Computed values

Task: estimate the r2SCANh result for ordered AgHg0.125Cd0.375Zn1.5GaS4 (space group P1).
Answer: net magnetic moment μ 0.00 μB/atom

Q: What does r2SCAN+rVV10 give for Ba3WN4 (space group Pbca)?
A: The net magnetic moment μ is 0.00 μB/atom.

Q: What does r2SCAN give for Li24NiNb7O28 (space group P1)?
A: The net magnetic moment μ is 0.00 μB/atom.

Q: What does r2SCAN+rVV10 give for USnTe4 (space group Imm2) (remark: the magnetic order is undecided)?
A: The net magnetic moment μ is 0.33 μB/atom.

Q: What does vdW-DF-cx give for TiNF (space group Pmmn)?
A: The net magnetic moment μ is 0.00 μB/atom.

Task: estimate the r2SCAN+rVV10 result for fcc Sc.
Answer: net magnetic moment μ 0.92 μB/atom

Task: estimate the r2SCAN result for MgCo2(PO4)2 (space group P21/c).
Answer: net magnetic moment μ 0.00 μB/atom

Task: estimate the HSE06+D3 result for YAu3(NO2)4(NO3)16 (space group P-1).
Answer: net magnetic moment μ 0.00 μB/atom

Task: estimate the r2SCAN+rVV10 result for CoSbSe (space group P2/m).
Answer: net magnetic moment μ 0.06 μB/atom

Q: What does r2SCAN+rVV10 give for Ca4CoO6 (space group R-3c) (remark: the magnetic order is undecided)?
A: The net magnetic moment μ is 0.00 μB/atom.

Q: What does r2SCAN give for Na2Bi (space group Immm)?
A: The net magnetic moment μ is 0.00 μB/atom.

Q: What does r2SCAN+rVV10 give for NaTlBi (space group Pnma)?
A: The net magnetic moment μ is 0.00 μB/atom.

Task: estimate the r2SCAN result for Mn24Ni5 (space group C2).
Answer: net magnetic moment μ 0.00 μB/atom

Q: What does r2SCAN give for CaZrAs2 (space group R-3m)?
A: The net magnetic moment μ is 0.00 μB/atom.

Task: estimate the HSE06 result for MgZn2S3 (space group Imm2).
Answer: net magnetic moment μ 0.00 μB/atom

Q: What does r2SCAN+rVV10 give for Zr2Se (space group Pnnm)?
A: The net magnetic moment μ is 0.00 μB/atom.

Q: What does r2SCAN give for Ta2Be3Al (space group P63/mmc)?
A: The net magnetic moment μ is 0.00 μB/atom.

Q: What does r2SCAN give for BaAgBi (space group P63/mmc)?
A: The net magnetic moment μ is 0.00 μB/atom.

Task: estimate the r2SCAN+rVV10 result for Fe2Nb5VSe20 (space group Pm) (remark: the magnetic order is undecided).
Answer: net magnetic moment μ 0.00 μB/atom

Q: What does r2SCAN+rVV10 give for NiSbSe (space group P213)?
A: The net magnetic moment μ is 0.00 μB/atom.

Q: What does r2SCAN+rVV10 give for FeAl15Sb12As4 (space group R3m)?
A: The net magnetic moment μ is 0.00 μB/atom.

Q: What does HSE06 give for SmMoO4F (space group P21/c) (remark: 4f moments left out)?
A: The net magnetic moment μ is 0.00 μB/atom.

Q: What does r2SCAN+rVV10 give for Ca3Pd2Al9 (space group Immm)?
A: The net magnetic moment μ is 0.00 μB/atom.

Q: What does r2SCAN+rVV10 give for AgCd2GaSe2S2 (space group Cm)?
A: The net magnetic moment μ is 0.00 μB/atom.

Q: What does r2SCAN give for ThRu2Ge2 (space group I4/mmm)?
A: The net magnetic moment μ is 0.00 μB/atom.

Task: estimate the r2SCAN result for Ca4ZnIn3 (space group P4/mmm).
Answer: net magnetic moment μ 0.00 μB/atom

Q: What does r2SCAN+rVV10 give for BaGa2Sb2 (space group Pnma)?
A: The net magnetic moment μ is 0.00 μB/atom.

Task: estimate the r2SCAN result for Na3BiO4 (space group P2/c).
Answer: net magnetic moment μ 0.00 μB/atom

Q: What does r2SCAN+rVV10 give for CaPdGa2 (space group Cmcm)?
A: The net magnetic moment μ is 0.00 μB/atom.

Task: estimate the r2SCAN result for Ta6Nb3Mo (space group P21/m).
Answer: net magnetic moment μ 0.00 μB/atom

Q: What does r2SCAN+U give for K2Mn3F8 (space group C2/m) (remark: the magnetic order is undecided)?
A: The net magnetic moment μ is 1.15 μB/atom.

Task: estimate the r2SCAN result for Pd3PtSe4 (space group P42/m).
Answer: net magnetic moment μ 0.00 μB/atom